First-principles data

According to PET-OMat-S+D3(BJ) (machine-learned potential), GaSc5LaN7 (space group Cm) has a heat of formation of -1.66 eV/atom.
According to DFT-r2SCAN, Pb3Zr2O7 (space group I4/mmm) has a heat of formation of -2.38 eV/atom.
According to DFT-r2SCAN, NbSrKSbO6 (space group F-43m) has a heat of formation of -2.46 eV/atom.
At the DFT-PBE level, La2GeSiO7 (space group Cm) shows a heat of formation of -2.84 eV/atom.
At the PET-MAD-S 1.6 (machine-learned potential) level, Ga2ScAu (space group Fm-3m) shows a heat of formation of -0.35 eV/atom.
At the DFT (LDA) level, In2Cd3SiO8 (space group Cm) shows a heat of formation of -1.68 eV/atom.
According to WC, Ga2TlLa3Mg3 (space group P-6) (remark: doubtful: it includes the strain energy of another functional's geometry) has a heat of formation of -0.45 eV/atom.
According to PBE+D3(BJ), Mo3ZrS8 (space group Pmm2) has a heat of formation of -1.06 eV/atom.
According to SevenNet-0 (machine-learned potential), Zn3Cu2O5 (space group R3m) has a heat of formation of -1.04 eV/atom.
According to DFT-PBEsol, TaLaPb2O6 (space group Amm2) (remark: doubtful: it includes the strain energy of another functional's geometry) has a heat of formation of -2.23 eV/atom.
At the MACE-MPA-0 (machine-learned potential) level, a nanosheet of V3SSe2Te3 (remark: doubtful: it includes the strain energy of another functional's geometry) shows a heat of formation of -0.55 eV/atom.
At the DFT-PBE level, V3In9Si (space group P63/mmc) shows a heat of formation of 0.07 eV/atom.